According to AM05, SnSi2Ge2O9 (C2) (remark: doubtful: it includes the strain energy of another functional's geometry) has a SnGe₄O₉–SnSi₄O₉ mixing energy (C2 endmembers as reference) of -17.75 meV atom⁻¹.